First-principles data

aqueous [PH(O)2-F]⁻ (before any attack on the bond shown by the dash) was studied in ωB97M-V/SMD//B3LYP-D4, where its P-F Wiberg bond order (bond to the leaving group) equals 0.55, its intrinsic atomic orbital charge on the central P equals 1.99 e, its intrinsic atomic orbital charge on the leaving F equals -0.58 e, its HOMO energy equals -10.501 eV and its LUMO energy (may be a diffuse state) equals 1.275 eV.